Calculated properties

* MgZn3Sn2Si2N8 (space group C2, #5), under uniaxial strain of +2.4% in the [100] direction: PET-OMAD-S+D3(BJ) (machine-learned potential) atomic volume 11.7 Å³/atom
* LiSbSe2 (space group I4_1/amd, #141), -0.75% (100) biaxial strain: GGA-PBE atomic volume 23.8 Å³/atom
* Mo4AlC3 (space group P6_3/mmc, #194): LDA DOS within ~0.4 eV of EF 0.672 states/eV per atom
* BST 50/50 (BaSrTi2O6) (space group P4/mmm, #123), at 3 GPa: GGA-PBE atomic volume 12.5 Å³/atom
* NbSe2, sheet: GGA-PBE DOS within ~0.2 eV of EF 0.705 states/eV per atom
* Cd2SeTe (space group P3m1, #156), +1.5% (0001) biaxial strain: r²SCAN frequency of the lowest Γ-point optical mode (negative values denote imaginary frequencies) 31.37 cm⁻¹
* CdSn5S6 (space group Cmm2, #35): rev-vdW-DF2 formation energy -0.43 eV per atom
* Mg5S3Se2 (space group R3m): r2SCAN+rVV10 conduction-band effective mass 0.25 m0
* InGaN2 (space group P3m1, #156): r²SCAN directional harmonic mean hole mass ⟨1/mh*⟩⁻¹ 0.242 m0
* LuYGa2O6 (space group Imm2), on the lattice of LuYAl2O6: r²SCAN (remark: doubtful) directional harmonic mean hole mass ⟨1/mh*⟩⁻¹ 0.870 m0
* HfVN2F2 (space group Pm), +2.25% shear strain between [100] and [010]: PET-OMat-S (machine-learned potential) strain-induced change in total energy 1.197 meV per atom, σ_shear 0.928 GPa
* CoPd5Ge2Si (space group Pm, #6): MACE-MPA-0 (machine-learned potential) atomic volume 14.8 Å³/atom
* HfN (space group P63mc): r2SCAN+SOC calculated energy gap 0.00 eV [expt.: HfN (Fm-3m): band gap 0 eV (a metal, no gap)]
* WMoTe4 (space group P-6m2, #187): optB88-vdW (remark: without LO-TO splitting) highest phonon wavenumber at q = 0 (without LO–TO splitting) 272 cm⁻¹
* InNaSe (space group P4/mmm): GGA-PBE mass per unit volume 3.756 g/cm3, average nearest-neighbor distance ⟨dNN⟩ 2.829 Å, a-axis length 4.157 Å, c 5.546 Å, average Se-site bond length (6 nearest neighbors) 2.884 Å
* NbSTe (space group P-6m2), +3.6% shear strain between [1-100] and [0001]: LDA calculated energy gap 0.00 eV